Calculated properties

PBEsol predicts that GeTiCSn in P3m1, no. 156 has a density of 5.742 g/cm3, a mean nearest-neighbour (NN) spacing of 2.180 Å, a cell length a of 3.375 Å, a c-axis length of 7.366 Å and an avg. 1NN shell distance (Ti site) of 1.958 Å.
PBEsol gives Sn₂CSiO₈ in Cmmm, no. 65 a density of 5.114 g/cm3, a mean nearest-neighbour (NN) spacing of 1.662 Å, a cell length a of 6.281 Å, a b-axis lattice constant of 7.219 Å, a c-axis length of 5.808 Å and an average distance from the C site to its 6 nearest neighbors of 2.028 Å.
PBE gives Ta4WZrC6 in P3m1 a density of 13.07 g/cm3, a mean nearest-neighbour (NN) spacing of 2.231 Å, a cell length a of 3.176 Å, a c-axis length of 15.57 Å and an average distance from the Zr site to its 6 nearest neighbors of 2.321 Å.
PBE gives ordered SnS₀.₅Se₀.₅ in Pmm2, no. 25 a density of 5.380 g/cm3, a mean nearest-neighbour (NN) spacing of 2.855 Å, a cell length a of 4.195 Å, a b-axis lattice constant of 5.971 Å, a c-axis length of 4.294 Å and an average distance from the Sn site to its 6 nearest neighbors of 3.002 Å.
r2SCAN predicts that rocksalt ScN in Fm-3m, no. 225 (remark: doubtful) has a density of 4.275 g/cm3. Experimentally, it has a density of 4.21 g/cm³ (cubic, theoretical (fully dense) density).
rev-vdW-DF2 gives HfPtTe₄ in P2/m, no. 10 a density of 8.635 g/cm3, a mean nearest-neighbour (NN) spacing of 2.775 Å, a cell length a of 6.309 Å, a b-axis lattice constant of 4.019 Å, a c-axis length of 6.706 Å and a β (conventional cell) of 91.53 degrees.
PBEsol predicts that NbMo₂CN₂ in P-6m2, no. 187 has a density of 8.797 g/cm3, a mean nearest-neighbour (NN) spacing of 2.179 Å, a cell length a of 2.895 Å, a c-axis length of 8.446 Å and an average distance from the Mo site to its 6 nearest neighbors of 2.174 Å.
PBEsol predicts that Al₃NSb₂ in P3m1, no. 156 has a density of 4.184 g/cm3, a mean nearest-neighbour (NN) spacing of 2.272 Å, a cell length a of 4.055 Å, a c-axis length of 18.87 Å and an average distance from the N site to its 4 nearest neighbors of 2.164 Å.
PBEsol gives LaYPt₄Sn₄ in P4mm, no. 99 a density of 11.27 g/cm3, a mean nearest-neighbour (NN) spacing of 2.759 Å, a cell length a of 4.530 Å, a c-axis length of 10.65 Å and an avg. 1NN shell distance (Sn site) of 2.643 Å.
PBEsol predicts that Fe₂MnPdNi₄ in Pmmm, no. 47 (remark: not the ground state) has a density of 9.148 g/cm3, a mean nearest-neighbour (NN) spacing of 2.472 Å, a cell length a of 3.572 Å, a b-axis lattice constant of 3.577 Å, a c-axis length of 7.214 Å and an average distance from the Mn site to its 12 nearest neighbors of 2.590 Å.
PBE predicts that ordered Mg₀.₄Hg₀.₆S₀.₂Te₀.₈ in Cm, no. 8 has a density of 5.942 g/cm3, a mean nearest-neighbour (NN) spacing of 2.731 Å, a cell length a of 15.07 Å, a b-axis lattice constant of 4.563 Å, a c-axis length of 11.16 Å and a β (conventional cell) of 119.7 degrees.
r2SCAN gives BiSbS₃ in Immm, no. 71 a density of 5.580 g/cm3, a mean nearest-neighbour (NN) spacing of 2.639 Å, a cell length a of 4.462 Å, a b-axis lattice constant of 5.073 Å, a c-axis length of 22.45 Å and an average distance from the S site to its 6 nearest neighbors of 3.005 Å.
PBEsol predicts that Ga₄Al₂P₅Sb in Pm, no. 6 has a density of 3.921 g/cm3, a mean nearest-neighbour (NN) spacing of 2.376 Å, a cell length a of 6.808 Å, a b-axis lattice constant of 3.933 Å, a c-axis length of 9.642 Å and a β (conventional cell) of 90.06 degrees.
PBE predicts that fluorite-type MgF₂ has a density of 3.341 g/cm3, a mean nearest-neighbour (NN) spacing of 2.158 Å, a cell length a of 4.985 Å and a shortest interatomic distance involving Mg of 2.158 Å. Measurements on MgF2 (sellaite, P42/mnm) find a density of 3.15 g/cm³ (given as specific gravity).
r2SCAN gives Ta₂Nb₃VN₆ in P3m1, no. 156 (P3m1-type order, 0% pairs of dissimilar atoms) a density of 10.22 g/cm3, a mean nearest-neighbour (NN) spacing of 2.198 Å, a cell length a of 2.921 Å and a c-axis length of 34.11 Å.
PBE predicts that TiNbB₂ in P4/mmm, no. 123 has a density of 5.644 g/cm3, a mean nearest-neighbour (NN) spacing of 2.283 Å, a cell length a of 3.235 Å, a c-axis length of 4.566 Å and an average distance from the B site to its 6 nearest neighbors of 2.286 Å.
PBEsol predicts that Mg₃SSeTe in Imm2, no. 44 has a density of 3.192 g/cm3, a mean nearest-neighbour (NN) spacing of 2.559 Å, a cell length a of 4.272 Å, a b-axis lattice constant of 4.275 Å, a c-axis length of 17.75 Å and an average distance from the Mg site to its 4 nearest neighbors of 2.603 Å.
PBE+D3(BJ) gives PtTeSe in P3m1, no. 156 a density of 10.25 g/cm3, a mean nearest-neighbour (NN) spacing of 2.610 Å, a cell length a of 3.919 Å, a c-axis length of 4.893 Å and an average distance from the Pt site to its 6 nearest neighbors of 2.620 Å.
PBEsol gives GaAlSb2 in Pmc21 a density of 4.879 g/cm3, a mean nearest-neighbour (NN) spacing of 2.650 Å, a cell length a of 4.335 Å, a b-axis lattice constant of 7.491 Å, a c-axis length of 7.131 Å and an average distance from the Sb site to its 4 nearest neighbors of 2.659 Å.
LDA predicts that MgO2 in Pa-3 (+1% biaxial strain in the (110) plane) has a density of 3.385 g/cm3, a mean nearest-neighbour (NN) spacing of 1.671 Å, a shortest O nearest-neighbour distance of 1.477 Å, a maximum first-shell bond length around oxygen of 1.478 Å and a strain perpendicular to the (110) plane of -0.642 %. Measurements on unstrained MgO2 (Pa-3) find a density of 3.3 g/cm³.
PBE predicts that GaP has a density of 4.004 g/cm3, a mean nearest-neighbour (NN) spacing of 2.385 Å, a cell length a of 5.507 Å and an average distance from the Ga site to its 4 nearest neighbors of 2.385 Å. Experimentally, it has a density of 4130 kg/m³ (cubic -43m) and a = 5.45 Å (zincblende, table headed low temperature).
PBE predicts that EuPbHfTiO₆ in F-43m, no. 216 has a density of 8.557 g/cm3, a mean nearest-neighbour (NN) spacing of 2.161 Å, a cell length a of 8.088 Å and an average distance from the Pb site to its 12 nearest neighbors of 2.860 Å.
PBE predicts that PbSnGe₂ in P3m1, no. 156 has a density of 6.209 g/cm3, a mean nearest-neighbour (NN) spacing of 2.722 Å, a cell length a of 4.467 Å, a c-axis length of 21.88 Å and an average distance from the Sn site to its 4 nearest neighbors of 2.712 Å.
PBE+D3(BJ) predicts that Ga2SeS in Cm has a density of 4.484 g/cm3, a mean nearest-neighbour (NN) spacing of 2.398 Å, a cell length a of 15.82 Å, a b-axis lattice constant of 3.698 Å, a c-axis length of 11.65 Å and a β (conventional cell) of 125.3 degrees.